{"compound": "melt-quenched amorphous silicon-carbon (60 at.% Si and 40 at.% C, 2.644 g/cm3)", "method": "r²SCAN with HSE06's shift", "remark": "a learned potential made the glass; this method failed a lab check: refractive index", "n at 633 nm": 3.210}
{"compound": "melt-quenched amorphous Ge0.25Sb0.15Se0.6", "method": "r²SCAN", "remark": "a learned potential made the glass", "εs": 14.7}
{"compound": "melt-quenched amorphous In0.7Zn0.16Si0.14O1.49", "method": "r²SCAN with HSE06's shift", "remark": "a learned potential made the glass", "n at 633 nm": 2.017}
{"compound": "melt-quenched amorphous La0.5Al0.31Si0.19O1.595", "method": "a learned potential", "density (d) [g cm⁻³]": 4.731, "atomic density [atoms/nm³]": 68.03, "mean cation coordination number": 5.60}
{"compound": "melt-quenched amorphous Ta0.56Hf0.27La0.12Ge0.05O2.22", "method": "r²SCAN with HSE06's shift", "remark": "a learned potential made the glass", "calculated Tauc gap energy ET [eV]": 4.84, "n at 633 nm": 2.070}
{"compound": "amorphous Y36Si35Al29 oxynitride with 25% N", "method": "a learned potential", "density (d) [g cm⁻³]": 3.789, "atomic density [atoms/nm³]": 78.09, "mean cation coordination number": 4.985}
{"compound": "melt-quenched amorphous Ge0.2Sb0.05Te0.27S0.48", "method": "r²SCAN+rVV10", "remark": "a learned potential made the glass", "mass per unit volume [g cm⁻³]": 3.828, "tensile modulus [GPa]": 16.1, "mean coordination number ⟨r⟩": 2.48, "mean bond length [Å]": 2.392, "formation energy [eV/atom]": -0.152}
{"compound": "melt-quenched amorphous La0.5Ti0.31Ta0.19O1.845", "method": "r²SCAN", "remark": "a learned potential made the glass", "εs": 23.2}
{"compound": "melt-quenched amorphous silicon aluminum oxynitride (Al/(Si+Al) = 0.32, N/(N+O) = 0.15)", "method": "r²SCAN+rVV10", "remark": "a learned potential made the glass", "mass per unit volume [g cm⁻³]": 2.621, "tensile modulus [GPa]": 106, "mean cation coordination number": 4.08, "mean bond length [Å]": 1.699, "formation energy [eV/atom]": -2.67}
{"compound": "melt-quenched amorphous silicon calcium oxynitride (Ca/(Si+Ca) = 0.1, N/(N+O) = 0.15)", "method": "r²SCAN+rVV10", "remark": "a learned potential made the glass", "mass per unit volume [g cm⁻³]": 2.538, "tensile modulus [GPa]": 86.9, "mean cation coordination number": 4.19, "mean bond length [Å]": 1.765, "formation energy [eV/atom]": -2.66}
{"compound": "melt-quenched amorphous tantalum silicon lanthanum oxynitride (Si/(Ta+Si+La) = 0.35, La/(Ta+Si+La) = 0.2, N/(N+O) = 0.34)", "method": "r²SCAN", "remark": "a learned potential made the glass", "formation energy [eV/atom]": -2.404}
{"compound": "melt-quenched amorphous Si–C–N (26 at.% Si, 38 at.% C and 36 at.% N, 2.742 g/cm3)", "method": "r²SCAN+rVV10", "remark": "a learned potential made the glass", "tensile modulus [GPa]": 247, "mean coordination number ⟨r⟩": 3.29, "mean bond length [Å]": 1.646, "formation energy [eV/atom]": -0.281, "pressure (−Tr(σ)/3) [GPa]": 0.13}